First-principles data

R-3m KPrS2(10-14) on Pnma LaYO3(001) was studied in r2SCAN+rVV10 with HSE06 band edges (remark: 4f levels left out), where its valence offset (film less substrate) equals 0.60 eV and its conduction offset (film less substrate) equals -2.68 eV.
Within r2SCAN+rVV10 with HSE06 band edges, InAs(110) covered by ZnTe(110) is found to have a valence offset (film less substrate) of -0.15 eV.